Calculated properties

Formula; Symmetry; Case; Functional; Remark; Result
Pd2InGa; P6_3/mmc, No. 194; (10-10) face, 10.8 Å film; DFT (r2SCAN); -; "mean distance to the nearest neighbour 2.568 Å; distance between the film's outermost nuclei 9.529 Å; shortest distance between two atoms 2.446 Å"
Ca5Pb3; P63/mcm; Ag substituting for Pb, 1 in 12; DFT (PBEsol); doubtful; substitution energy 0.75 eV
Sc3RuPt2; P4/mmm, No. 123; -; hybrid DFT (HSE06); doubtful: it includes the strain energy of another functional's geometry; formation energy -1.24 eV/atom
Mg2LaSi2; P4/mmm, No. 123; neutral native Si interstitial, 40-atom cell; HISS; -; density of states within about 0.4 eV of the Fermi level 0.258 states/eV per atom
pentatitanium trisilicide (Ti5Si3); P6_3/mcm, No. 193; Fe at the Si position, 1 in 12; DFT (r2SCAN); -; density of states within about 0.4 eV of the Fermi level 0.729 states/eV per atom
SrCuAs; -; (11-20)-oriented film, about 8 Å thick (on the ordered crystal's own axes); HISS; -; theoretical smallest direct gap 1.076 eV
PuRh3; Pm-3m, No. 221; -; DFT-LDA; -; density of states within about 0.4 eV of the Fermi level 3.423 states/eV per atom
LaPdP; P6_3/mmc, No. 194; (11-20) face, 6.3 Å film; PET-MAD-S 1.6 (machine-learned potential); -; surface energy 1.33 J/m2